DFT results

Task: estimate the DFT (r2SCAN) result for K6BaTh6F30 (space group R-3).
Answer: density ρ 5.52 g/cm3, E$_{hull}$ (compound itself excluded from the hull) 8 meV per atom and E$_{coh}$ 5.63 eV atom⁻¹

Q: What does DFT (PBEsol) give for Be$_{15}$Ge$_{15}$In$_{2}$N$_{32}$ (space group P1, no. 1)?
A: The density ρ is 5.17 g/cm3 and the E$_{hull}$ (compound itself excluded from the hull) is 43 meV per atom.

Q: What does DFT (r2SCAN) give for Hf$_{3}$ScTi$_{5}$ (space group P-62m, no. 189)?
A: The density ρ is 7.70 g/cm3, the E$_{coh}$ is 5.16 eV atom⁻¹ and the N(E$_{F}$) is 0.551 per eV per atom.

Q: What does r²SCAN+rVV10 give for LaSb3O6(PO4)2 (space group R-3m)?
A: The density ρ is 4.60 g/cm3, the E$_{hull}$ (compound itself excluded from the hull) is 4 meV per atom and the E$_{coh}$ is 5.20 eV atom⁻¹.

Task: estimate the r²SCAN+rVV10 result for CuMgTeSe3O10 (space group P1).
Answer: density ρ 4.69 g/cm3, E$_{hull}$ (compound itself excluded from the hull) 38 meV per atom and E$_{coh}$ 3.98 eV atom⁻¹

Task: estimate the DFT (r2SCAN) result for BFe$_{4}$Pd$_{4}$ (space group I4/mmm, no. 139).
Answer: density ρ 9.18 g/cm3, E$_{hull}$ (compound itself excluded from the hull) 181 meV per atom, E$_{coh}$ 4.58 eV atom⁻¹ and N(E$_{F}$) 0.59 per eV per atom

Task: estimate the r²SCAN+U+rVV10 result for Co$_{3}$H$_{4}$O$_{8}$P$_{2}$ (space group R-3m, no. 166).
Answer: density ρ 3.39 g/cm3 and E$_{hull}$ (compound itself excluded from the hull) 122 meV per atom

Task: estimate the r²SCAN+U result for iron(II) molybdate (space group P2/c, no. 13).
Answer: density ρ 5.37 g/cm3
As measured, FeMoO4 (β (MnMoO4 type, monoclinic), C2/m) has a density of 4.368 g/cm³ (X-ray density).

Task: estimate the DFT (r2SCAN) result for IrPb$_{4}$Pt$_{3}$ (space group P2$_{1}$/m, no. 11).
Answer: density ρ 15.20 g/cm3, E$_{hull}$ (compound itself excluded from the hull) 55 meV per atom, E$_{coh}$ 4.62 eV atom⁻¹ and N(E$_{F}$) 0.42 per eV per atom

Task: estimate the r²SCAN+rVV10 result for ordered In$_{0.75}$Ga$_{0.25}$Te (space group I-42m, no. 121).
Answer: density ρ 6.16 g/cm3, E$_{hull}$ (compound itself excluded from the hull) 76 meV per atom and E$_{coh}$ 2.96 eV atom⁻¹

Q: What does r²SCAN+U give for Li$_{4}$MoO$_{5}$ (space group P-1, no. 2)?
A: The density ρ is 3.85 g/cm3 and the E$_{hull}$ (compound itself excluded from the hull) is 11 meV per atom.

Q: What does r²SCAN+rVV10 give for Cd$_{3}$Se$_{2}$Te (space group Fdd2, no. 43)?
A: The density ρ is 5.69 g/cm3, the E$_{hull}$ (compound itself excluded from the hull) is 8 meV per atom and the E$_{coh}$ is 2.63 eV atom⁻¹.

Q: What does DFT (r2SCAN) give for Al$_{3}$Cs$_{4}$MgSi$_{4}$ (space group P-42m, no. 111)?
A: The density ρ is 3.46 g/cm3, the E$_{hull}$ (compound itself excluded from the hull) is 33 meV per atom, the E$_{coh}$ is 2.92 eV atom⁻¹ and the N(E$_{F}$) is 0.53 per eV per atom.

Q: What does DFT (r2SCAN) give for MoN$_{2}$Sc (space group P6$_{3}$/mmc, no. 194)?
A: The density ρ is 6.72 g/cm3, the E$_{hull}$ (compound itself excluded from the hull) is 129 meV per atom, the E$_{coh}$ is 6.03 eV atom⁻¹ and the N(E$_{F}$) is 0.76 per eV per atom.

Q: What does DFT (r2SCAN) give for Mo$_{3}$O$_{12}$TiZn$_{4}$ (space group Cm, no. 8)?
A: The density ρ is 5.98 g/cm3, the E$_{hull}$ (compound itself excluded from the hull) is 24 meV per atom and the E$_{coh}$ is 5.18 eV atom⁻¹.

Task: estimate the DFT (r2SCAN) result for ordered CdIn$_{0.5}$Ga$_{0.5}$GeN$_{3}$ (space group P2$_{1}$, no. 4).
Answer: density ρ 6.71 g/cm3, E$_{hull}$ (compound itself excluded from the hull) 31 meV per atom and E$_{coh}$ 3.82 eV atom⁻¹

Task: estimate the r²SCAN+rVV10 result for MgLi$_2$SiTe$_4$ (space group I$\bar{4}$2m, no. 121).
Answer: density ρ 4.01 g/cm3, E$_{hull}$ (compound itself excluded from the hull) 26 meV per atom and E$_{coh}$ 3.20 eV atom⁻¹

Task: estimate the r²SCAN+rVV10 result for Ge$_{2}$O$_{6}$Sn (space group P4$_{2}$/mnm, no. 136).
Answer: density ρ 6.53 g/cm3, E$_{hull}$ (compound itself excluded from the hull) 35 meV per atom and E$_{coh}$ 5.04 eV atom⁻¹

Task: estimate the r²SCAN+rVV10 result for Na3VSe4 (space group P212121).
Answer: density ρ 3.66 g/cm3, E$_{hull}$ (compound itself excluded from the hull) 10 meV per atom and E$_{coh}$ 3.46 eV atom⁻¹

Q: What does r²SCAN+rVV10 give for Co$_{2}$HSb$_{2}$Ti$_{2}$ (space group P-42m, no. 111) (spin-unpolarized)?
A: The density ρ is 7.49 g/cm3 and the E$_{coh}$ is 4.41 eV atom⁻¹.

Q: What does DFT (r2SCAN) give for C$_{9}$GdHf$_{16}$MnN$_{36}$ (space group P3, no. 143)?
A: The density ρ is 7.83 g/cm3, the E$_{hull}$ (compound itself excluded from the hull) is 32 meV per atom and the E$_{coh}$ is 6.77 eV atom⁻¹.

Task: estimate the DFT (r2SCAN) result for BaO$_{8}$Si$_{3}$Sr (space group P2$_{1}$/c, no. 14).
Answer: density ρ 3.73 g/cm3, E$_{hull}$ (compound itself excluded from the hull) 25 meV per atom and E$_{coh}$ 6.31 eV atom⁻¹

Task: estimate the DFT (r2SCAN) result for AlNiO$_{2}$ (space group C2/m, no. 12).
Answer: density ρ 5.00 g/cm3, E$_{hull}$ (compound itself excluded from the hull) 131 meV per atom and E$_{coh}$ 5.72 eV atom⁻¹

Task: estimate the DFT (r2SCAN) result for Ni$_{5}$Ta (space group F-43m, no. 216).
Answer: density ρ 11.37 g/cm3, E$_{hull}$ (compound itself excluded from the hull) 20 meV per atom, E$_{coh}$ 5.41 eV atom⁻¹ and N(E$_{F}$) 0.68 per eV per atom